Calculated properties

tetragonal BaSr₂AlO₄F (I4/mcm) was studied in r²SCAN, where its elastic shear modulus equals 61 GPa and its Young's modulus equals 153 GPa.
cubic Cu₄Pd₁₂Se₃S₄ (I4̄3m) was studied in r²SCAN, where its calculated density equals 8.69 g cm⁻³, its decomposition energy (negative if stable) equals 29 meV per atom, its atomization energy per atom equals 3.94 eV atom⁻¹ and its density of states at the Fermi level equals 0.34 per eV per atom.
Within r²SCAN, trigonal Mg₃₁TiIrV₁₅O₇₂ (P3) is found to have a ΔHf of -2.76 eV atom⁻¹.
Within r²SCAN, monoclinic Ni-Pt compound Ni₂Pt (P2/m) is found to have a calculated density of 13.88 g cm⁻³, a decomposition energy (negative if stable) of 12 meV per atom, an atomization energy per atom of 5.06 eV atom⁻¹ and a density of states at the Fermi level of 0.74 per eV per atom.
tetragonal barium hafnium oxide (Ba₃HfO₅) (P4/mmm) was studied in r²SCAN, where its volume equals 18.0 Å^3/atom.
Within GGA-PBEsol, CsMg2Au4 (P4/mmm) is found to have an elastic shear modulus of 11 GPa and a Young's modulus of 30 GPa.
Within r²SCAN, orthorhombic Ti-Mo-Al compound TiMoAl₆ (Cmmm) is found to have an elastic shear modulus of 110 GPa and a Young's modulus of 259 GPa.
trigonal calcium magnesium fluoride (CaMg₂F₆) (P3̄1m) was studied in HSE, where its theoretical direct gap Eg^dir equals 9.64 eV.
Within r²SCANh, monoclinic Ca₇Ga₁₆CrSe₁₆S₁₆ (P2) is found to have a ΔHf of -1.19 eV atom⁻¹.
monoclinic KYSiS₄ (P2₁) was studied in r²SCAN+rVV10, where its theoretical Eg equals 3.16 eV.
rhombohedral Co₃MnSe₂S₆ (R3̄) was studied in r²SCAN, where its ΔHf equals -0.45 eV atom⁻¹.
Dilute-limit Cu incorporation in cubic Tl-Pb compound TlPb₇ (Fm3̄m) was studied in r²SCAN, where its enthalpy of dissolution per Cu atom equals 1.07 eV, its enthalpy of solution of Cu at saturation equals 1.07 eV, its lattice volume change per dissolved copper atom equals -9.7 Å3 and its enthalpy of solution at saturation relative to that from the pure element equals 0.00 eV.
Within r²SCAN, rhombohedral Dy₇O₉F₃ (R3) is found to have a bulk elastic modulus of 148 GPa.
monoclinic sodium silver aluminum fluoride (NaAg₂AlF₆) (P2₁/c) was studied in r²SCAN+rVV10, where its calculated density equals 5.20 g cm⁻³, its decomposition energy (negative if stable) equals -8 meV per atom and its atomization energy per atom equals 4.33 eV atom⁻¹.
Within r²SCAN, tetragonal praseodymium oxide (Pr₄O₅) (I4/m) is found to have a volume of 17.7 Å^3/atom.
Within r²SCAN, tetragonal ordered CdSe₀.₂₅S₀.₇₅ (I4/mmm) is found to have a calculated density of 6.19 g cm⁻³, a decomposition energy (negative if stable) of 95 meV per atom and an atomization energy per atom of 2.66 eV atom⁻¹.